Simulation summary

trigonal BaMgMo₂O₈ (P3̄m1) was studied in r²SCAN, where its theoretical density equals 3.96 g/cm³, its energy above the lowest-energy combination of other phases equals 19 meV per atom and its cohesive energy of the solid equals 5.75 eV atom⁻¹. CdZn(SeCN)4 (I-4) was studied in r²SCAN, where its E_form equals 0.11 eV atom⁻¹. tetragonal BaO₅SiSr₂ (I4/mcm) was studied in r²SCAN, where its total magnetic moment per atom equals 0.00 μB/atom. Within r²SCAN, WTeO6 (P312) is found to have an atomic volume of 11.3 Å³ per atom. Within optB86b-vdW, rhombohedral CsGeBr3 (R3m) is found to have a theoretical density of 4.28 g/cm³ and an energy above the lowest-energy combination of other phases of -18 meV per atom. orthorhombic arsenic pentachloride (AsCl₅) (Pmmn) was studied in r²SCAN, where its theoretical EP at the smallest direct gap equals 0.00 eV. monoclinic CuGe₂In₂P₅ (C2) was studied in r²SCAN, where its atomic volume equals 21.6 Å³ per atom. Within PBEsol, hexagonal Rh₄SrZn₆ (P6̄m2) is found to have a theoretical density of 8.39 g/cm³ and a D(EF) of 0.43 per eV per atom.